Simulation summary

## freestanding (001)-oriented monoclinic HfO₂ (P21/c) thin film with a thickness of 6 cation layers, 2×1 cell, bare, doped with 2 Y for Hf and 1 O vacancy per 53 Å² cell, dopants in the outermost cation layer
LDA on r²SCAN+rVV10 geometries results
remark: not checked against measurements
solution energy E_sol with respect to C-type Y₂O₃ and monoclinic HfO₂: -0.485 eV per Y
dopant-induced shift in the vacuum-level step ΔE_vac (dopant side minus far side): -0.69 eV

## vacuum-separated Hf₀.₅Zr₀.₅O₂ (101) slab containing 6 cation planes and constructed from the tetragonal structure (space group P42/nmc), indexed on a 3.6 × 3.6 × 5.2 Å cell, Hf and Zr in alternate planes, bare, doped with 2 Y for Hf and 1 O vacancy per 45 Å² cell, dopants in the middle layers
LDA on r²SCAN+rVV10 geometries results
remark: not checked against measurements; the doped film is only metastable
solution energy E_sol with respect to C-type Y₂O₃ and monoclinic HfO₂: -0.233 eV per Y
absolute change on doping in the vacuum-level difference between the two faces: 0.43 eV

## free-standing (0001)-cut membrane of corundum-structured Al₂O₃ (R-3c) comprising 7 cationic layers, indexed on a 4.8 × 4.8 × 13.0 Å cell, 2×2 cell, bare, doped with 1 Y for Al per 78 Å² cell, dopants in the outermost cation layer
r²SCAN+rVV10 results
remark: not checked against measurements
solution energy (taking up bixbyite Y2O3 and giving off corundum): 0.554 eV per Y
dopant-induced shift in the vacuum-level step ΔE_vac (dopant side minus far side): -1.36 eV